Computed values

bare Ge(100), with buckled dimers (p(2×2)), surface Ge atom (bonded to 3 Ge, and to C of the adsorbate; 0.4 Å below the adsorbate-free surface's top heavy atom) beside the adsorbed product of the step AlMe3 → AlMe2* + Me*, coverage 0.78 per nm²
functional: r²SCAN ΔSCF on r²SCAN+rVV10 geometries
remark: its lab check passed, but had no case like this; a 3p hole stands in for the 3d one; the product may have lower forms
BE(Ge 3d5/2) relative to E_vac of the surface prior to adsorption (single-line experimental calibration): 33.85 eV
Ge 3d5/2 binding energy shift relative to the substrate peak: 0.05 eV
initial-state Ge 3d5/2 chemical shift referenced to the substrate signal: -0.11 eV
relaxation contribution to the Ge 3d5/2 chemical shift with respect to the substrate peak: 0.16 eV